When bulk In2Te3 (α, F-43m) is measured, the band gap is 1.2 eV (0 K).
Task: estimate the HSE06+D3 result for a sheet of In2Te3 (C2/m) (1 layer).
Answer: calculated E_g 1.44 eV

Task: estimate the HSE06 result for Rh4NiZn(010) surface (C2/m, monoclinic) (7.9-Å-thick slab).
Answer: calculated E_g 0.00 eV

Task: estimate the SCAN+rVV10 result for HfZr2Ti2N5(010) surface (Immm, orthorhombic) (8.9-Å-thick slab).
Answer: calculated E_g 0.00 eV

Q: What does HSEsol give for Pt4NiAu(110) surface (P4/mmm, tetragonal) (7.8-Å-thick slab)?
A: The calculated E_g is 0.00 eV.

Task: estimate the HSE06 result for Zr2AlN MAX phase.
Answer: calculated E_g 0.00 eV

Task: estimate the HISS result for SrPt2ZnGe(100) surface (I-4m2, tetragonal) (4.3-Å-thick slab).
Answer: calculated E_g 0.00 eV

Task: estimate the HSE06 result for Fe2Pt2Ni5 (C2/m, monoclinic).
Answer: calculated E_g 0.00 eV

Task: estimate the sX-LDA result for a free-standing 2D crystal of TeS2 (tellurium disulfide) (C2, monoclinic) (2 monolayers).
Answer: calculated E_g 2.10 eV